Calculated properties

* amorphous phase of InGaZnO4 (270 K/ps quench), In atom (neighbours O at 2.08, 2.16 and 2.25 Å; nearest metal Ga at 3.14 Å; 3.79 Å from the defect) with the most spin in its sphere at an O vacancy holding one H (charge 0; as H on metal; the missing O was bonded to 2 In, 1 Ga and 1 Zn; nearest metals Ga at 1.8 Å, Zn at 2.0 Å, In at 2.3 Å, In at 3.6 Å and In at 3.7 Å): HSE06 on r2SCAN geometries (remark: a learned potential made the glass; this form is never the stable one in HSE06) spin-up minus spin-down s-electron count in the atomic PAW sphere 0.228 electrons, atomic p spin population (PAW sphere) 0.058 electrons, l = 2 spin population in the atom's PAW augmentation sphere 0.007 electrons